With r2SCAN, we obtain for Sc2IrPdIn4 (space group Amm2) a principal EFG component V_zz at the Ir site of 7.53 ×10²¹ V/m², a η of the EFG at Ir of 0.00, a magnitude of C_Q(Ir) of 149 MHz and a highest pure quadrupole resonance frequency of iridium of 74.3 MHz.
With r²SCAN+rVV10, we obtain for La6 Pt1 Sb2 (space group P6̄2m) a principal EFG component V_zz at the Pt site of 25.1 ×10²¹ V/m², a η of the EFG at Pt of 0.10 and a η of the EFG at Sb of 0.15.
Calculations on Ag2 Cd1 Cs2 (space group R3̄m) with r²SCAN+rVV10 yield a principal EFG component V_zz at the Cs site of -5.62 ×10²¹ V/m², a η of the EFG at Cs of 0.00, a magnitude of C_Q(Cs) of 0.466 MHz, a highest pure quadrupole resonance frequency of cesium of 0.100 MHz, a principal EFG component V_zz at the Ag site of 11.8 ×10²¹ V/m² and a η of the EFG at Ag of 0.00.
Calculations on B1 La1 Pd1 Pt3 (space group P6/mmm) with r2SCAN yield a principal EFG component V_zz at the Pt site of -21.3 ×10²¹ V/m² and a η of the EFG at Pt of 0.60.
Calculations on La1 Pt1 Sb1 (space group P6₃/mmc) with r²SCAN+rVV10 yield a principal EFG component V_zz at the La site of -0.46 ×10²¹ V/m², a magnitude of C_Q(La) of 2.28 MHz, a highest pure quadrupole resonance frequency of lanthanum of 0.489 MHz, a principal EFG component V_zz at the Pt site of 34.6 ×10²¹ V/m² and a η of the EFG at Pt of 0.00.
Calculations on Au4 Ba1 Pt2 (space group I4/mmm) with r2SCAN yield a principal EFG component V_zz at the Au site of 22.6 ×10²¹ V/m², a η of the EFG at Au of 0.98, a magnitude of C_Q(Au) of 299 MHz and a highest pure quadrupole resonance frequency of gold of 172 MHz.
Calculations on Al3 Pt1 Y1 (space group Pnma) with r2SCAN yield a principal EFG component V_zz at the Pt site of -6.75 ×10²¹ V/m² and a η of the EFG at Pt of 0.47.
With r2SCAN, we obtain for Fe3 Ir1 Nb2 (space group R3̄m) a principal EFG component V_zz at the Ir site of -6.12 ×10²¹ V/m², a η of the EFG at Ir of 0.00, a magnitude of C_Q(Ir) of 121 MHz and a highest pure quadrupole resonance frequency of iridium of 60.4 MHz.
With r2SCAN, we obtain for Ge13 Ho3 Os4 (space group Pm3̄n) a principal EFG component V_zz at the Os site of 3.20 ×10²¹ V/m², a η of the EFG at Os of 0.00, a magnitude of C_Q(Os) of 66.5 MHz and a highest pure quadrupole resonance frequency of osmium of 33.2 MHz.
Calculations on Er1 Ge2 Pt1 (space group Immm) with r2SCAN yield a principal EFG component V_zz at the Pt site of 5.77 ×10²¹ V/m² and a η of the EFG at Pt of 0.79.
With r2SCAN, we obtain for B4 Fe2 Ir1 Rh2 Y2 (space group Fmmm) a principal EFG component V_zz at the Fe site of 1.48 ×10²¹ V/m² and a η of the EFG at Fe of 0.00.
Calculations on Au2 Mg8 Rh1 (space group C2/m) with r2SCAN yield a principal EFG component V_zz at the Au site of 12.3 ×10²¹ V/m², a η of the EFG at Au of 0.64, a magnitude of C_Q(Au) of 162 MHz and a highest pure quadrupole resonance frequency of gold of 86.7 MHz.
Calculations on Ni4 Sr5 Zn1 (space group C2/m) with r2SCAN yield a principal EFG component V_zz at the Zn site of 6.82 ×10²¹ V/m², a η of the EFG at Zn of 0.70, a magnitude of C_Q(Zn) of 20.1 MHz and a highest pure quadrupole resonance frequency of zinc of 5.59 MHz.
With r2SCAN, we obtain for Fe5 Pt1 Rh6 (space group Cmmm) a principal EFG component V_zz at the Pt site of 3.62 ×10²¹ V/m² and a η of the EFG at Pt of 0.68.
With r2SCAN, we obtain for Au2 In1 Sr5 (space group I4/mcm) a principal EFG component V_zz at the Au site of -13.5 ×10²¹ V/m², a η of the EFG at Au of 0.70, a magnitude of C_Q(Au) of 178 MHz and a highest pure quadrupole resonance frequency of gold of 95.9 MHz.
Calculations on Au1 Ba1 Pd1 Sn2 (space group P4/nmm) with r2SCAN yield a principal EFG component V_zz at the Au site of -1.82 ×10²¹ V/m², a η of the EFG at Au of 0.00, a magnitude of C_Q(Au) of 24.0 MHz and a highest pure quadrupole resonance frequency of gold of 12.0 MHz.
Calculations on La2HgGe2 (space group P4/mbm) with r2SCAN yield a principal EFG component V_zz at the Hg site of -6.13 ×10²¹ V/m² and a η of the EFG at Hg of 0.00.
With r2SCAN, we obtain for Sc2NiIr3 (space group R-3m) a principal EFG component V_zz at the Ir site of -24.8 ×10²¹ V/m², a η of the EFG at Ir of 0.57, a magnitude of C_Q(Ir) of 490 MHz and a highest pure quadrupole resonance frequency of iridium of 258 MHz.
Calculations on Ca1 In5 Pt2 (space group Immm) with r2SCAN yield a principal EFG component V_zz at the Pt site of 7.94 ×10²¹ V/m² and a η of the EFG at Pt of 0.07.
Calculations on Co3 Ni2 Pt4 (space group C2/m) with r2SCAN yield a principal EFG component V_zz at the Ni site of 2.11 ×10²¹ V/m², a η of the EFG at Ni of 0.53, a magnitude of C_Q(Ni) of 8.26 MHz and a highest pure quadrupole resonance frequency of nickel of 4.32 MHz.
Calculations on Ir1 La2 Rh1 (space group Amm2) with r2SCAN yield a principal EFG component V_zz at the Ir site of 18.1 ×10²¹ V/m², a η of the EFG at Ir of 0.27, a magnitude of C_Q(Ir) of 357 MHz and a highest pure quadrupole resonance frequency of iridium of 180 MHz.
With r2SCAN, we obtain for Ag1 Au1 Y3 (space group Cmcm) a principal EFG component V_zz at the Au site of -2.19 ×10²¹ V/m², a η of the EFG at Au of 0.33, a magnitude of C_Q(Au) of 29.0 MHz and a highest pure quadrupole resonance frequency of gold of 14.7 MHz.
Calculations on La2Pt3Au4 (space group Fmmm) with r2SCAN yield a principal EFG component V_zz at the Au site of -22.4 ×10²¹ V/m² and a η of the EFG at Au of 0.82.
Calculations on La2 Pd3 Pt1 Si4 (space group P4̄m2) with r2SCAN yield a principal EFG component V_zz at the Pt site of -6.61 ×10²¹ V/m² and a η of the EFG at Pt of 0.00.